At the r2SCAN ΔSCF on r2SCAN+rVV10 geometries level, a surface O atom (bonded to 2 La, and to Ta of the adsorbate; level with the adsorbate-free surface's top heavy atom) beside the adsorbed product of the step O-Ta(NMe2)4* + H2O → O-Ta(NMe2)3(OH)* + HNMe2 (earlier: Ta(NMe2)5 binds at O-H and loses NMe2 as HNMe2) on (0001)-oriented hexagonal La2O3 with a hydroxylated surface carrying 10.0 OH sites per nm² (0.83 nm⁻² coverage) (remark: its lab check passed, but had no case like this; one of several forms of this termination; the surface is metastable, as it has a lower form; the substrate's O line converged slowly; the product may have lower forms) shows an initial-state contribution to the O 1s core-level shift relative to the substrate peak of 0.54 eV.
According to r2SCAN ΔSCF on r2SCAN+rVV10 geometries, a surface O atom (bonded to Si, and to Sb of the adsorbate; 0.3 Å below the adsorbate-free surface's top heavy atom) beside the adsorbed product of the step O-SbCl2* + H → O-SbCl* + HCl (earlier: SbCl3 binds at O-H and loses Cl as HCl) on (101) surface of α-cristobalite SiO2 with a single-silanol density of 4.9 nm⁻² (0.61 nm⁻² coverage) (remark: its lab check passed, but had no case like this; the product may have lower forms) has an initial-state contribution to the O 1s core-level shift relative to the substrate peak of -0.21 eV.